Q: What does r2SCAN+rVV10 give for a Si atom (bonded to 4 H, and to O of the surface) of intact adsorbed SiH4 on clean m-ZrO₂(1̄11) (areal coverage of 0.75 per square nanometer) (remark: at best metastable, as a reacted form is lower)?
A: The minimum bond distance r_min(Si–H) is 1.48 Å, the largest bond length d(Si–H) is 1.64 Å, the length of the Si-O bond to the substrate is 1.73 Å and the vertical distance above the highest heavy atom of the adsorbate-free surface is 1.1 Å.